Calculated properties

Task: estimate the r²SCAN result for a Li substitutional on Si in hexagonal TaSi2 (16.7% Li doping).
Answer: unit-cell edge length a 4.778 Å, unit-cell edge length c 6.651 Å, average bond length at the dopant site (14 nearest neighbors) 2.863 Å and change in average atomic volume 1.608 %

Task: estimate the r²SCAN result for MnSn [P6/mmm].
Answer: magnetic moment per atom 1.3 Bohr magnetons per atom

Task: estimate the MACE-MPA-0 (machine-learned potential) result for NbVO5 [P21/m].
Answer: lowest optical phonon frequency at Γ (imaginary shown as negative) 58.04 cm⁻¹

Q: What does HSE06 give for the Ti2Mo (001) surface [I4/mmm] (4.7 Å thick film)?
A: The D(E) averaged from about 0.2 eV below to about 0.2 eV above EF is 1.015 states/eV per atom.

Q: What does PBEsol give for a neutral Co-on-Ru antisite defect in RuCo4Ni3 [Pmmm] (32 atoms per supercell)?
A: The mean radial shift ⟨Δr⟩ of the defect's first neighbours (negative if inward) is -0.029 Å and the maximum atomic displacement in the host lattice is 0.037 Å.

Q: What does HSE06 give for Ca2V3O8 [C2/m]?
A: The enthalpy of formation is -2.9 eV/atom.

Task: estimate the PET-OMat-S (machine-learned potential) result for the CaRu2C2 (100) surface [I4/mmm] (5.7 Å thick film).
Answer: surface energy γ 1.3 J/m^2

Q: What does HISS give for TaWMo2 [Imm2]?
A: The D(E) averaged from about 0.2 eV below to about 0.2 eV above EF is 0.319 states/eV per atom and the average band velocity magnitude at EF is 8.547 10⁵ m/s.

Task: estimate the mBEEF result for the (110) surface of NbAu [P4/mmm] (10.0 Å film) (remark: doubtful: it includes the strain energy of another functional's geometry).
Answer: surface energy γ 1.8 J/m^2

Q: What does HSE06 give for a neutral Te-on-Pb antisite in PbCd3Se2Te2 [Pm] (32-atom cell)?
A: The mean radial shift ⟨Δr⟩ of the defect's first neighbours (negative if inward) is -0.074 Å and the maximum atomic displacement in the host lattice is 0.302 Å.

Q: What does PBEsol give for the (11-20) surface of TiNiAl2 [P3m1] (9.8 Å film)?
A: The surface energy γ is 1.5 J/m^2.

Task: estimate the LAK result for the (100) surface of GaAlSb2 [Pmn21] (8.7 Å film).
Answer: EA 3.7 eV